[rev-vdW-DF2] amorphous SiO2 slab bearing 4.1 OH per square nanometer of surface, band of the Si-O stretch of OH bonded to Si (mixed with the motion of the slab's own bonds; the lower in wavenumber of 2 such; one mode per cell) at the reacting site before the step O-H* + Si2Cl6 → O-Si(SiCl3)Cl2* + HCl (SiCl3 = trichlorosilyl), cell area 1.5 nm² (remark: one small patch, and a learned potential made the glass): ⟨d⟩ of the stretching bonds = 1.649 Å
[DFT-PBEsol] bare Si(100), with buckled dimers (p(2×2)), band of the antisymmetric C-H stretch of CH3 bonded to Si (6 modes per cell) at the reacting site after the step SiMe3Cl → SiMe3* + Cl*, 1.2 nm² cell (remark: the product may have lower forms): ⟨d⟩ of the stretching bonds = 1.104 Å